1. ordered Ba$_{0.5}$Sr$_{1.5}$Pt in C2/m, no. 12: r2SCAN+rVV10 vertical distance between the top and bottom atoms of a layer 3.55 Å, d$_{interlayer}$ (bulk) 6.97 Å, distance of closest approach between atoms of different layers 4.50 Å
2. C5H5AgN2O2 in P2_1/c: r2SCAN+rVV10 vertical distance between the top and bottom atoms of a layer 6.32 Å, d$_{interlayer}$ (bulk) 6.47 Å, distance of closest approach between atoms of different layers 2.19 Å
3. CrNb$_2$Te$_6$ in P$\bar{1}$, no. 2: r2SCAN+rVV10 vertical distance between the top and bottom atoms of a layer 3.84 Å, d$_{interlayer}$ (bulk) 6.96 Å, distance of closest approach between atoms of different layers 3.95 Å
4. InAlSe$_3$ in C2/m, no. 12: r2SCAN+rVV10 vertical distance between the top and bottom atoms of a layer 8.45 Å, d$_{interlayer}$ (bulk) 10.39 Å, distance of closest approach between atoms of different layers 3.86 Å
5. NiVSe4 in Cm: r2SCAN+rVV10 vertical distance between the top and bottom atoms of a layer 2.93 Å, d$_{interlayer}$ (bulk) 5.67 Å, distance of closest approach between atoms of different layers 3.42 Å
6. ordered Ta$_{0.25}$Nb$_{0.75}$S$_2$ in R$\bar{3}$m, no. 166: r2SCAN+rVV10 vertical distance between the top and bottom atoms of a layer 3.06 Å, single-layer strain on separation from the parent crystal 0.2 %, d$_{interlayer}$ (bulk) 6.09 Å, distance of closest approach between atoms of different layers 3.60 Å
7. Sr$_2$RhSi in R3m, no. 160: r2SCAN+rVV10 vertical distance between the top and bottom atoms of a layer 3.98 Å, single-layer strain on separation from the parent crystal 2.1 %, d$_{interlayer}$ (bulk) 8.31 Å, distance of closest approach between atoms of different layers 4.69 Å
8. GdCBr in C2/m, no. 12: r2SCAN+rVV10 vertical distance between the top and bottom atoms of a layer 6.72 Å, single-layer strain on separation from the parent crystal 0.0 %, d$_{interlayer}$ (bulk) 9.83 Å, distance of closest approach between atoms of different layers 3.86 Å
9. BaNi in R$\bar{3}$m, no. 166: r2SCAN+rVV10 vertical distance between the top and bottom atoms of a layer 4.10 Å, single-layer strain on separation from the parent crystal 0.0 %, d$_{interlayer}$ (bulk) 8.43 Å, distance of closest approach between atoms of different layers 4.93 Å
10. RhSnTe4 in C2/m: r2SCAN+rVV10 vertical distance between the top and bottom atoms of a layer 3.40 Å, d$_{interlayer}$ (bulk) 5.98 Å, distance of closest approach between atoms of different layers 3.70 Å
11. GaS in R3m: r2SCAN+rVV10 vertical distance between the top and bottom atoms of a layer 4.58 Å, single-layer strain on separation from the parent crystal 0.0 %, d$_{interlayer}$ (bulk) 7.76 Å, distance of closest approach between atoms of different layers 3.79 Å
12. Pb$_5$Bi$_2$Se$_2$S$_6$ in P$\bar{3}$m1, no. 164: r2SCAN+rVV10 vertical distance between the top and bottom atoms of a layer 24.01 Å, single-layer strain on separation from the parent crystal 0.0 %, d$_{interlayer}$ (bulk) 26.80 Å, distance of closest approach between atoms of different layers 3.69 Å
13. YPTeSe$_3$ in P$\bar{1}$, no. 2: r2SCAN+rVV10 vertical distance between the top and bottom atoms of a layer 5.62 Å, d$_{interlayer}$ (bulk) 7.10 Å, distance of closest approach between atoms of different layers 3.68 Å
14. Ti$_2$IrTe$_6$ in C2/m, no. 12: r2SCAN+rVV10 vertical distance between the top and bottom atoms of a layer 3.58 Å, d$_{interlayer}$ (bulk) 6.90 Å, distance of closest approach between atoms of different layers 3.97 Å
15. Sr$_4$InN in Cmcm, no. 63: r2SCAN+rVV10 vertical distance between the top and bottom atoms of a layer 7.14 Å, d$_{interlayer}$ (bulk) 9.81 Å, distance of closest approach between atoms of different layers 3.86 Å
16. C18H12N2O4Zn in P-1: r2SCAN+rVV10 vertical distance between the top and bottom atoms of a layer 11.23 Å, d$_{interlayer}$ (bulk) 7.00 Å, distance of closest approach between atoms of different layers 2.05 Å
17. Y$_2$OBr$_3$ in C2/m, no. 12: r2SCAN+rVV10 vertical distance between the top and bottom atoms of a layer 5.74 Å, d$_{interlayer}$ (bulk) 7.99 Å, distance of closest approach between atoms of different layers 3.60 Å
18. ZnC$_4$N$_6$ in Pnma, no. 62: r2SCAN+rVV10 vertical distance between the top and bottom atoms of a layer 4.14 Å, d$_{interlayer}$ (bulk) 2.83 Å, distance of closest approach between atoms of different layers 3.05 Å
19. ScTaS$_4$ in P2/m, no. 10: r2SCAN+rVV10 vertical distance between the top and bottom atoms of a layer 2.86 Å, d$_{interlayer}$ (bulk) 5.78 Å, distance of closest approach between atoms of different layers 3.49 Å
20. BiTeI in P3m1, no. 156: r2SCAN+rVV10 vertical distance between the top and bottom atoms of a layer 3.78 Å, single-layer strain on separation from the parent crystal 0.0 %, d$_{interlayer}$ (bulk) 7.01 Å, distance of closest approach between atoms of different layers 4.08 Å
21. niobium tungsten telluride (NbWTe4) in Cm: r2SCAN+rVV10 vertical distance between the top and bottom atoms of a layer 4.26 Å, d$_{interlayer}$ (bulk) 6.78 Å, distance of closest approach between atoms of different layers 3.74 Å
22. CuSbSe3 in Cmc21: r2SCAN+rVV10 vertical distance between the top and bottom atoms of a layer 6.96 Å, d$_{interlayer}$ (bulk) 9.50 Å, distance of closest approach between atoms of different layers 3.44 Å
23. YOCl in R-3m: r2SCAN+rVV10 vertical distance between the top and bottom atoms of a layer 6.32 Å, single-layer strain on separation from the parent crystal 0.0 %, d$_{interlayer}$ (bulk) 9.30 Å, distance of closest approach between atoms of different layers 3.71 Å
24. TaS$_2$Br in Cmcm, no. 63: r2SCAN+rVV10 vertical distance between the top and bottom atoms of a layer 4.46 Å, single-layer strain on separation from the parent crystal 0.0 %, d$_{interlayer}$ (bulk) 6.38 Å, distance of closest approach between atoms of different layers 3.78 Å